Calculated properties

DFT (PBEsol) run on RuMoN2 (space group Cmc21, no. 36), -1% biaxial strain in the (001) plane finished: near-Fermi-level density of states (DOS, window half-width ≈ 0.4 eV) = 0.560 states/eV per atom
DFT (LDA) run on NiCoSi4 (space group R-3m, no. 166), -0.8% biaxial strain in the (0001) plane finished: near-Fermi-level density of states (DOS, window half-width ≈ 0.4 eV) = 0.198 states/eV per atom
DFT (PBEsol) run on Ru2CoIrSi8 (space group R3m), at 3 GPa finished: near-Fermi-level density of states (DOS, window half-width ≈ 0.4 eV) = 0.403 states/eV per atom
vdW-DF-cx run on ZnFeSSe (space group Cm, no. 8) (remark: doubtful) finished: near-Fermi-level density of states (DOS, window half-width ≈ 0.4 eV) = 0.720 states/eV per atom
DFT (r2SCAN) run on CuMnSb (space group I-4m2) (remark: doubtful: the average over energy may be far from the value at the Fermi level itself, and can even change the other way) finished: near-Fermi-level density of states (DOS, window half-width ≈ 0.4 eV) = 0.177 states/eV per atom
DFT (r2SCAN) run on Ga2PSb (space group R3m, no. 160) finished: near-Fermi-level density of states (DOS, window half-width ≈ 0.4 eV) = 0.032 states/eV per atom
LAK run on Ti3HfSi4 (space group P21/m, no. 11), P21/m order with 40% unlike pairs finished: near-Fermi-level density of states (DOS, window half-width ≈ 0.4 eV) = 0.334 states/eV per atom
DFT (PBEsol) run on Fe3Ru3Lu2Si4 (space group P2/m, no. 10) finished: near-Fermi-level density of states (DOS, window half-width ≈ 0.4 eV) = 0.788 states/eV per atom, spin polarisation near the Fermi level = -34.14 %, largest atomic spin magnetic moment = 1.403 μ_B
LAK run on monoclinic Bi2Rh, +1.5% biaxial strain in the (001) plane finished: near-Fermi-level density of states (DOS, window half-width ≈ 0.4 eV) = 0.305 states/eV per atom
DFT (r2SCAN) run on Al6Cu5Ag (space group Pmmm, no. 47) finished: near-Fermi-level density of states (DOS, window half-width ≈ 0.4 eV) = 0.253 states/eV per atom
DFT (r2SCAN) run on PdS2 (space group Pbca, no. 61), -3% uniaxial strain along [001] finished: near-Fermi-level density of states (DOS, window half-width ≈ 0.4 eV) = 0.219 states/eV per atom
DFT (PBEsol) run on Os2Zr (space group P63/mmc, no. 194), +2.4% biaxial strain in the (0001) plane, other dimensions held finished: near-Fermi-level density of states (DOS, window half-width ≈ 0.4 eV) = 0.964 states/eV per atom, total energy per atom referenced to zero strain = 36.99 meV atom⁻¹, average in-plane stress (tensile positive) = 13.96 GPa